GaMgPtTi [F-43m] was studied in DFT-r2SCAN, where its free-carrier plasma frequency equals 4.37 eV, its Fermi-surface rms average of v_F equals 4.86 ×10⁵ m/s and its product of resistivity and mean free path equals 13.3 ×10⁻¹⁶ Ω m².

Al2Cu4MnTi [P4/mmm] was studied in DFT-r2SCAN, where its free-carrier plasma frequency equals 4.37 eV, its Fermi-surface rms average of v_F equals 5.07 ×10⁵ m/s, its product of resistivity and mean free path equals 14.8 ×10⁻¹⁶ Ω m², its min. plasma freq. equals 4.30 eV, its largest principal value of ω_p equals 4.52 eV and its ρλ product along the best axis equals 12.9 ×10⁻¹⁶ Ω m².

Within DFT-r2SCAN, CuInY4 [C2/c] is found to have a free-carrier plasma frequency of 2.11 eV, a Fermi-surface rms average of v_F of 2.59 ×10⁵ m/s, a product of resistivity and mean free path of 31.0 ×10⁻¹⁶ Ω m², a min. plasma freq. of 1.67 eV, a largest principal value of ω_p of 2.65 eV and a ρλ product along the best axis of 21.7 ×10⁻¹⁶ Ω m².

Ag2Zn [C2/m] was studied in DFT-r2SCAN, where its free-carrier plasma frequency equals 8.02 eV, its Fermi-surface rms average of v_F equals 12.1 ×10⁵ m/s, its product of resistivity and mean free path equals 9.70 ×10⁻¹⁶ Ω m², its min. plasma freq. equals 7.73 eV, its largest principal value of ω_p equals 8.19 eV and its ρλ product along the best axis equals 9.02 ×10⁻¹⁶ Ω m².

Within DFT-r2SCAN, Mg2Pt5In [Pbam] is found to have a free-carrier plasma frequency of 3.79 eV, a Fermi-surface rms average of v_F of 4.80 ×10⁵ m/s, a product of resistivity and mean free path of 18.7 ×10⁻¹⁶ Ω m², a min. plasma freq. of 3.74 eV, a largest principal value of ω_p of 3.87 eV and a ρλ product along the best axis of 17.5 ×10⁻¹⁶ Ω m².

Co3RhGa4 [Pmmm] was studied in DFT-r2SCAN, where its free-carrier plasma frequency equals 3.79 eV, its Fermi-surface rms average of v_F equals 4.76 ×10⁵ m/s, its product of resistivity and mean free path equals 18.5 ×10⁻¹⁶ Ω m², its min. plasma freq. equals 3.63 eV, its largest principal value of ω_p equals 4.07 eV and its ρλ product along the best axis equals 15.4 ×10⁻¹⁶ Ω m².

Ge4LaRh4Y [P4/mmm] was studied in DFT-r2SCAN, where its free-carrier plasma frequency equals 3.86 eV, its Fermi-surface rms average of v_F equals 4.66 ×10⁵ m/s, its product of resistivity and mean free path equals 17.9 ×10⁻¹⁶ Ω m², its min. plasma freq. equals 3.31 eV, its largest principal value of ω_p equals 4.78 eV and its ρλ product along the best axis equals 14.2 ×10⁻¹⁶ Ω m².

Within DFT-r2SCAN, BaCaF5 [Pmmm] is found to have a free-carrier plasma frequency of 0.82 eV, a Fermi-surface rms average of v_F of 0.74 ×10⁵ m/s, a product of resistivity and mean free path of 58.8 ×10⁻¹⁶ Ω m², a min. plasma freq. of 0.38 eV, a largest principal value of ω_p of 1.15 eV and a ρλ product along the best axis of 34.0 ×10⁻¹⁶ Ω m².

Within DFT-r2SCAN, Ga6Sm [P4/nbm] is found to have a free-carrier plasma frequency of 4.32 eV, a Fermi-surface rms average of v_F of 10.7 ×10⁵ m/s, a product of resistivity and mean free path of 29.6 ×10⁻¹⁶ Ω m², a min. plasma freq. of 2.57 eV, a largest principal value of ω_p of 4.97 eV and a ρλ product along the best axis of 23.1 ×10⁻¹⁶ Ω m².

Ba2Au6ZnAl [R-3m] was studied in DFT-r2SCAN, where its free-carrier plasma frequency equals 4.08 eV, its Fermi-surface rms average of v_F equals 6.41 ×10⁵ m/s, its product of resistivity and mean free path equals 20.1 ×10⁻¹⁶ Ω m², its min. plasma freq. equals 3.26 eV, its largest principal value of ω_p equals 4.43 eV and its ρλ product along the best axis equals 17.2 ×10⁻¹⁶ Ω m².

Cr3GeN [P-4m2] was studied in DFT-r2SCAN, where its free-carrier plasma frequency equals 2.28 eV, its Fermi-surface rms average of v_F equals 1.92 ×10⁵ m/s, its product of resistivity and mean free path equals 20.5 ×10⁻¹⁶ Ω m², its min. plasma freq. equals 1.65 eV, its largest principal value of ω_p equals 2.53 eV and its ρλ product along the best axis equals 17.8 ×10⁻¹⁶ Ω m².

Within DFT-r2SCAN, CRhTa2 [R-3m] is found to have a free-carrier plasma frequency of 4.46 eV, a Fermi-surface rms average of v_F of 4.91 ×10⁵ m/s, a product of resistivity and mean free path of 13.3 ×10⁻¹⁶ Ω m², a min. plasma freq. of 2.61 eV, a largest principal value of ω_p of 5.14 eV and a ρλ product along the best axis of 10.2 ×10⁻¹⁶ Ω m².

AuCuInLa [F-43m] was studied in DFT-r2SCAN, where its free-carrier plasma frequency equals 4.55 eV, its Fermi-surface rms average of v_F equals 6.77 ×10⁵ m/s and its product of resistivity and mean free path equals 16.7 ×10⁻¹⁶ Ω m².

Pa2PuRb3Te6 [C2/m] was studied in r2SCAN+rVV10, where its free-carrier plasma frequency equals 0.52 eV, its Fermi-surface rms average of v_F equals 1.06 ×10⁵ m/s, its product of resistivity and mean free path equals 248 ×10⁻¹⁶ Ω m², its min. plasma freq. equals 0.35 eV, its largest principal value of ω_p equals 0.59 eV and its ρλ product along the best axis equals 190 ×10⁻¹⁶ Ω m².

Within DFT-r2SCAN, Hf5Si3 [P63/mcm] is found to have a free-carrier plasma frequency of 2.93 eV, a Fermi-surface rms average of v_F of 4.19 ×10⁵ m/s, a product of resistivity and mean free path of 24.6 ×10⁻¹⁶ Ω m², a min. plasma freq. of 2.62 eV, a largest principal value of ω_p of 3.47 eV and a ρλ product along the best axis of 18.1 ×10⁻¹⁶ Ω m².

Within DFT-r2SCAN, Au2RhSr5 [C2/c] is found to have a free-carrier plasma frequency of 1.87 eV, a Fermi-surface rms average of v_F of 2.78 ×10⁵ m/s, a product of resistivity and mean free path of 43.2 ×10⁻¹⁶ Ω m², a min. plasma freq. of 1.62 eV, a largest principal value of ω_p of 2.02 eV and a ρλ product along the best axis of 39.1 ×10⁻¹⁶ Ω m².